{"formula": "Y4CN", "sg": "Imma, no. 74", "case": "(101) surface plane", "xc": "the study of adsorption in HSE06 (starting from r²SCAN's structures)", "H adsorption energy (HSE06) [eV]": -1.37}
{"formula": "Sc3Hf3N5", "sg": "Cm, no. 8", "case": "(131) surface plane", "xc": "the study of adsorption in HSE06 (starting from r²SCAN's structures)", "remark": "on one of two sides that nearly tie", "H adsorption energy (HSE06) [eV]": -0.657}
{"formula": "Y2NiZn", "sg": "Fm-3m, no. 225", "case": "(110) surface plane", "xc": "the study of adsorption in HSE06 (starting from r²SCAN's structures)", "H adsorption energy (HSE06) [eV]": -0.87, "energy of adsorption of CH3 from the Heyd–Scuseria–Ernzerhof (HSE06) functional [eV]": -0.09, "HSE06 adsorption energy difference E_ads(H) − E_ads(CH3) [eV]": -0.78}
{"formula": "cubic BaNbO3", "case": "(100) surface plane", "xc": "the study of adsorption in HSE06 (starting from r²SCAN's structures)", "H adsorption energy (HSE06) [eV]": -0.18}
{"formula": "Rb2NiO2", "sg": "I4/mmm, no. 139", "case": "(110) surface plane", "xc": "the study of adsorption in HSE06 (starting from r²SCAN's structures)", "H adsorption energy (HSE06) [eV]": -0.44}
{"formula": "Zr3AlN", "sg": "Cmcm", "case": "(130) surface", "xc": "the study of adsorption in HSE06 (starting from r²SCAN's structures)", "H adsorption energy (HSE06) [eV]": -1.315}
{"formula": "BaYCuTe3", "sg": "Cmcm", "case": "(010) surface, slab: large", "xc": "the study of adsorption in HSE06 (starting from r²SCAN's structures)", "remark": "at this coverage", "H adsorption energy (HSE06) [eV]": 0.98}
{"formula": "Zr4Os2N", "sg": "Fd-3m, no. 227", "case": "(110) surface plane", "xc": "the study of adsorption in HSE06 (starting from r²SCAN's structures)", "remark": "on one of two sides that nearly tie", "H adsorption energy (HSE06) [eV]": -1.126}
{"formula": "MgCd2O3", "sg": "Cmc21, no. 36", "case": "(100) surface plane", "xc": "the study of adsorption in HSE06 (starting from r²SCAN's structures)", "remark": "at this coverage", "H adsorption energy (HSE06) [eV]": -0.36}
{"formula": "TaCo2B3", "sg": "Pnma, no. 62", "case": "(210) surface plane", "xc": "the study of adsorption in HSE06 (starting from r²SCAN's structures)", "H adsorption energy (HSE06) [eV]": -0.76}
{"formula": "GaZr4N3", "sg": "P63/mmc, no. 194", "case": "(10-10) surface plane", "xc": "the study of adsorption in HSE06 (starting from r²SCAN's structures)", "H adsorption energy (HSE06) [eV]": -0.75, "N adsorption energy (HSE06) [eV]": -1.73, "ΔΔE_ads(H − N) from HSE06 hybrid DFT [eV]": 0.98}
{"formula": "monoclinic tantalum(IV) telluride", "sg": "C2/m, no. 12", "case": "(20-1) surface plane", "xc": "the study of adsorption in HSE06 (starting from r²SCAN+rVV10's structures)", "H adsorption energy (HSE06) [eV]": 0.33}
{"formula": "RbNbO3", "sg": "C2/m", "case": "(001) surface, slab: large", "xc": "the study of adsorption in HSE06 (starting from r²SCAN's structures)", "remark": "at this coverage", "H adsorption energy (HSE06) [eV]": 0.76}
{"formula": "SrRuB", "sg": "P4/nmm, no. 129", "case": "(001) surface plane", "xc": "the study of adsorption in HSE06 (starting from r²SCAN's structures)", "H adsorption energy (HSE06) [eV]": -0.343}
{"formula": "Na2GeSe3", "sg": "P21/c, no. 14", "case": "(100) surface plane", "xc": "the study of adsorption in HSE06 (starting from r²SCAN+rVV10's structures)", "H adsorption energy (HSE06) [eV]": 0.98}
{"formula": "BaS2", "sg": "C2/c", "case": "(10-1) surface", "xc": "the study of adsorption in HSE06 (starting from r²SCAN+rVV10's structures)", "H adsorption energy (HSE06) [eV]": 0.73}